First-principles data

Crystal, Symmetry, Case, Method, Remark, Activation energy for migration under +2% biaxial strain in the (001) plane [eV]
anatase TiO2, I41/amd, "K migration by the interstitial mechanism, path: the lowest for long-range travel, charge +1", r2SCAN, it may have changed its form; not checked against measurements, 0.832